DFT results

LiAgCl4 [C2/c]
functional: r2SCAN+rVV10
m*h,b: 0.95 m0
hole effective mass at 7° from the normal to the ab plane: 2.8 m0
valence-band hole effective mass at an angle of 7° to a: 7.3 m0

RbCmTe4 [P4/nbm, tetragonal]
functional: r2SCAN+rVV10
effective hole mass parallel to the ab plane: 0.37 m0

Fe2AcCl8 [P-1, triclinic]
functional: r2SCAN+U+rVV10
effective mass of holes in the [1−10] direction: 4.1 m0

TlFeP2O8 [I-4m2, tetragonal]
functional: r2SCAN+U
effective hole mass parallel to the ab plane: 3.0 m0
m*h,∥c: 9.4 m0